DFT results

We ran PBEsol on tetragonal SrCuAsF (space group P4/nmm, tetragonal) (sheared by +1.12% between the [100] and [001] axes) and found that its lowest optical phonon frequency at Γ (imaginary shown as negative) is 57.03 cm^-1.
We ran r2SCAN on tetragonal MnV₃P₂ (space group I4mm, tetragonal) and found that its lowest optical phonon frequency at Γ (imaginary shown as negative) is 155.4 cm^-1.
When orthorhombic NaHSe (space group Amm2, orthorhombic) is calculated with rev-vdW-DF2, the lowest optical phonon frequency at Γ (imaginary shown as negative) is 27.98 cm^-1.
We ran r2SCAN on tetragonal BeOsSi (space group I4mm, tetragonal) and found that its lowest optical phonon frequency at Γ (imaginary shown as negative) is 287.0 cm^-1, its average κL at 300 K is 30.13 W m⁻¹ K⁻¹, its lattice thermal conductivity perpendicular to the c axis at 300 K is 30.62 W m⁻¹ K⁻¹, its κph ∥ c at 300 K is 29.13 W m⁻¹ K⁻¹ and its κl,avg (300 K, no isotope scattering) is 31.31 W m⁻¹ K⁻¹.
When Heusler TiRu2Ga (space group Fm-3m) is calculated with HSE06, the lowest optical phonon frequency at Γ (imaginary shown as negative) is 187.4 cm^-1.
When monoclinic F (space group C2/m, monoclinic) (at p = 4.5 GPa) is calculated with PBEsol+D3(BJ), the lowest optical phonon frequency at Γ (imaginary shown as negative) is 148.2 cm^-1.
When tetragonal BiSeO (space group I4/mmm, tetragonal) (ε_[001] = +2%, uniaxial) is calculated with PBEsol, the lowest optical phonon frequency at Γ (imaginary shown as negative) is 53.73 cm^-1, the average κL at 300 K is 2.884 W m⁻¹ K⁻¹, the lattice thermal conductivity perpendicular to the c axis at 300 K is 3.479 W m⁻¹ K⁻¹, the κph ∥ c at 300 K is 1.694 W m⁻¹ K⁻¹ and the κl,avg (300 K, no isotope scattering) is 2.903 W m⁻¹ K⁻¹.
We ran PET-OMat-S (machine-learned potential) on Y3GaAlN5 (space group R3m) (on the lattice of In3GaAlN5) and found that its lowest optical phonon frequency at Γ (imaginary shown as negative) is -29.48 cm^-1.
We ran r2SCAN+D3(BJ) on InBrI2 (space group Cm) and found that its lowest optical phonon frequency at Γ (imaginary shown as negative) is 28.29 cm^-1.
When fluorite-type PtAl₂ is calculated with PET-MAD-S 1.6 (machine-learned potential), the lowest optical phonon frequency at Γ (imaginary shown as negative) is 231.8 cm^-1.
When trigonal Al₂C (space group P3̄m1, trigonal) is calculated with HSE06+D3(BJ), the lowest optical phonon frequency at Γ (imaginary shown as negative) is 311.7 cm^-1.
When cubic Mg₃Ga (space group Pm3̄m, cubic) is calculated with optPBE-vdW, the lowest optical phonon frequency at Γ (imaginary shown as negative) is 126.3 cm^-1.